Formula; Functional; Result
a Σ5(210) grain boundary in Cu; DFT (r2SCAN); "grain-boundary energy γGB 1.01 J m⁻²; grain boundary expansion 0.339 angstrom; specific grain boundary resistance 0.141 fΩ m²"
substitutional As on Si site 1 (4 Ti and 1 Si neighbors) in the film of the amorphous Ti₀.₅₀Si₀.₅₀/Si contact (sample 1); HSE06 (VASP, unrelaxed, k points: 2); "segregation energy relative to the bulk -1.07 eV; change in electron Schottky barrier height -0.056 eV"
Ir Σ3(111) GB + N (interstitial, site 2); LDA (VASP, on a learned potential's structure, mesh ang: 32); average segregation energy per defect -1.50 eV
oxygen on a monolayer of Pt on Pt on Zn(0001) at +4% strain; HSE06 (our DFT code, free layers: 2, k points: 12, layers: 4); "adsorption energy of oxygen at a coverage of 1/4 ML -0.72 eV; work-function change Δφ at 1/4 monolayer 0.06 eV"
oxygen on a monolayer of Tc on Re(0001) at -2% strain; RPA (VASP, free layers: 2, layers: 4); "adsorption energy of oxygen at a coverage of 1/4 ML -3.48 eV; E_ads(O) from 1/4 to 1/2 ML -3.25 eV"
B at film void site 1 (neighbors Ti ×3, Ge ×5) in a-Ti₀.₅₀Ge₀.₅₀/Ge contact stack sample #2; r²SCAN (VASP, relaxed); "segregation energy relative to the bulk 0.3 eV; change in electron Schottky barrier height 0.09 eV; ΔV (doped − undoped) 6.41 Å3"
oxygen on a monolayer of Tc on Cu on Tc(0001); HSE06 (VASP, free layers: 2, k points: 16, layers: 4); "adsorption energy of oxygen at a coverage of 1/4 ML -4.02 eV; work-function change Δφ at 1/4 monolayer -0.30 eV"
O₂/Ru(0001) system without coadsorbates; BEEF-vdW (VASP, free layers: 3, k points: 12, layers: 6); "ΔE‡(O₂ dissociation) 0.00 eV; energy of dissociative adsorption of O₂ -5.17 eV; electron work function prior to the arrival of O₂ 5.18 eV"